Crystal	Symmetry	Theory	Remark	Result
CaZnOTe	P6₃mc, #186	r2SCAN	-	hole effective mass (harmonic mean over directions) 0.330 mₑ
MgMn₂Hg₂Te₅	Imm2, #44	r2SCAN+rVV10	not the ground state	hole effective mass (harmonic mean over directions) 0.231 mₑ; maximum spin magnetic moment on a single atom 4.589 μB
YSi2TaS8	I-4m2	PBEsol	-	hole effective mass (harmonic mean over directions) 0.985 mₑ; G_Hill 36.86 GPa; VRH Young's modulus 96.81 GPa; elastic modulus C11 144.7 GPa; elastic modulus C12 28.84 GPa
Cd3ZnSe2Te2	Amm2	MN15-L	-	hole effective mass (harmonic mean over directions) 0.226 mₑ
MoSeTe	R3m, #160	rev-vdW-DF2	-	hole effective mass (harmonic mean over directions) 1.147 mₑ; G_Hill 30.67 GPa; VRH Young's modulus 74.65 GPa; elastic modulus C11 149.1 GPa; elastic modulus C12 36.54 GPa
Ba3La4O9	R3	MGGAC	doubtful	hole effective mass (harmonic mean over directions) 2.103 mₑ
Cs₂SrMgBr₆	Fm3̄m, #225	AM05+U	doubtful	hole effective mass (harmonic mean over directions) 1.395 mₑ
RbLi₂VO₄	I4̄2m, #121	MS2	-	hole effective mass (harmonic mean over directions) 2.075 mₑ